Computed values

oxygen on Ru(0001), after 100 L of O2 at 300 K; kinetic Monte Carlo on PET-MAD (a learned potential); oxygen coverage θ_O 0.91 ML